r2SCAN ΔSCF on r2SCAN+rVV10 geometries gives a surface O atom (bonded to H and Si, and to Hf of the adsorbate; level with the adsorbate-free surface's top heavy atom) beside the adsorbed product of the step O-HfCl3* + O → O-HfOCl2* + Cl (earlier: HfCl4 binds at O-H and loses Cl as HCl) on (101) face of alpha-cristobalite SiO2 carrying 4.9 hydroxyls per square nanometre as single silanols (at a coverage of 0.61/nm²) (remark: its lab check passed, but had no case like this; the product may have lower forms) an O 1s core-level binding energy (CLBE, from the surface's pre-adsorption vacuum level, aligned to one measured peak) of 539.93 eV, an O 1s BE shift from the substrate signal of 1.96 eV, an initial-state contribution to the O 1s core-level shift relative to the substrate peak of 1.87 eV and a final-state contribution to the O 1s core-level shift relative to the substrate peak of 0.09 eV.
PBEsol ΔSCF on r2SCAN+rVV10 geometries gives a surface O atom (bonded to 3 Al; accepting an H bond from O; 2.9 Å below the adsorbate-free surface's top heavy atom) beside intact adsorbed SiCl4 on non-crystalline Al2O3 carrying 7.2 OH per nm² of surface (at a coverage of 0.90/nm²) (remark: its lab check passed, but had no case like this; one small patch, and a learned potential made the glass; the surface is metastable, as it has a lower form; a bond of the surface opens) an O 1s core-level binding energy (CLBE, from the surface's pre-adsorption vacuum level, aligned to one measured peak) of 535.98 eV and an O 1s BE shift from the substrate signal of -0.06 eV.
RPBE ΔSCF on r2SCAN+rVV10 geometries predicts that an O atom (in C2H5O; bonded to C, and to 3 Mo of the surface) of reacted SiMe3(OEt) (split into C3H9Si (on O) and C2H5O (on Mo)) on Mo(110), with half a layer of O in threefold hollows (2×1) (coverage 0.89 per nm²) (remark: its lab check passed, but had no case like this; other products may be lower) has an O 1s core-level binding energy relative to EF (calibrated against one experimental peak) of 531.96 eV.
r2SCAN ΔSCF on r2SCAN+rVV10 geometries predicts that an O atom (in ClMoO2; bonded to Mo, and to Ru of the surface; one of 2 alike) of the adsorbed product of the step MoO2Cl2 → MoO2Cl* + Cl* on clean Ru(0001) (at a coverage of 0.99/nm²) (remark: its lab check passed, but had no case like this; the product may have lower forms) has an O 1s core-level binding energy relative to EF (calibrated against one experimental peak) of 529.96 eV.
HSE06 ΔSCF on r2SCAN+rVV10 geometries predicts that an O atom (bonded to C, and to Hf of the surface; accepting an H bond from O) of intact adsorbed hexafluoroacetylacetone (enol) on fluorinated m-HfO2(-111) at a coverage of 18.3 F atoms nm⁻² (at a coverage of 0.76/nm²) (remark: its lab check passed, but had no case like this; the surface is metastable, as it has a lower form; a bond of the surface opens) has an O 1s core-level binding energy (CLBE, from the surface's pre-adsorption vacuum level, aligned to one measured peak) of 539.11 eV and an O 1s BE shift from the substrate signal of 1.17 eV.
r2SCAN ΔSCF on HSE06 geometries predicts that the mean line of the regular O atoms inside the amorphous SiO2 in a stack of β-Ga2O3(-201) capped with amorphous SiO2 (remark: one small model of the interface; includes this model's interface dipole) has a core-level O 1s binding energy (from the valence band maximum of β-Ga2O3, calibrated to one measured line) of 530.13 eV.
PBEsol ΔSCF on r2SCAN+rVV10 geometries predicts that an O atom (in O3Ru; bonded to Ru, and to 3 Cu of the surface; one of 2 alike) of the adsorbed product of the step RuO4 → RuO3* + O* on clean Cu(111) (at a coverage of 1.14/nm²) (remark: its lab check passed, but had no case like this; the product may have lower forms) has an O 1s core-level binding energy relative to EF (calibrated against one experimental peak) of 530.12 eV.
PBEsol ΔSCF on r2SCAN+rVV10 geometries predicts that a surface O atom (bonded to H and Si, and to Ga of the adsorbate; donating an H bond to O; level with the adsorbate-free surface's top heavy atom) beside intact adsorbed GaEt3 on Si(100)-(2×1) with every dimer capped by one OH and one H, the OH groups aligned on one side of the row (at a coverage of 0.85/nm²) (remark: its lab check passed, but had no case like this) has an O 1s core-level binding energy (CLBE, from the surface's pre-adsorption vacuum level, aligned to one measured peak) of 536.86 eV.